Simulation summary

β-ZrNiH (Cmcm, orthorhombic), r2SCAN structure, axes a < c < b
functional: r2SCAN meta-GGA
ballistic-limit conductance per cross-sectional area, current crossing the (001) plane: 0.777 ×10¹⁵ S/m²
ballistic-limit conductance per cross-sectional area, current crossing the (100) plane: 0.905 ×10¹⁵ S/m²
ballistic-limit conductance per cross-sectional area, current crossing the (010) plane: 0.364 ×10¹⁵ S/m²
ballistic-limit conductance per cross-sectional area, current crossing the (110) plane: 0.869 ×10¹⁵ S/m²
ballistic-limit conductance per cross-sectional area, current crossing the (101) plane: 0.855 ×10¹⁵ S/m²
ballistic-limit conductance per cross-sectional area, current crossing the (011) plane: 0.740 ×10¹⁵ S/m²

B2 MgAu, r2SCAN structure
functional: r²SCAN + SOC + Boltzmann transport with a constant mean free path
remark: the same calculation in r2SCAN missed its lab check
apparent carrier conc. n_Hall at 295 K (from magnitude of avg. RH): 23.1 ×10²² cm⁻³
μ_Hall/ℓ (T = 295 K, MFP ℓ in nm): 0.301 cm²/Vs

the reaction Ti(N(CH3)2)2Cl2(g) + 3/2 Si2H6(g) → TiSi2(s) + 2 CH3NCH2(g) + SiCl2(g) + 11/2 H2(g)
functional: CCSD(T) with measured sublimation enthalpies and rev-vdW-DF2's formation energy of the solid
enthalpy change of the reaction at 298 K: 3.11 eV

one Pd atom on free-standing monolayer h-BN with a single N vacancy, where it lands from above
functional: r²SCAN+rVV10
remark: this method missed its lab check
atom height above the monolayer mid-plane: 1.52 Å